First-principles data

Crystal; Symmetry; Case; Theory; Remark; Result
CuBiTe2; P3m1; -; PET-OMat-S (machine-learned potential); -; mean atomic volume 33 A^3/atom
SrBiO2I; Cmcm; -; DFT-PBEsol; -; maximum first-shell bond length around iodine 4.542 Å
Sc5BN6; P3m1; -; DFT-r2SCAN; doubtful; harmonic average of the effective mass of holes over crystal directions 3.098 mₑ
Pb6W2O10Br3Cl; Amm2; uniaxial strain ε = -1% along [001]; DFT-PBE; -; effective mass of electrons 1.59 mₑ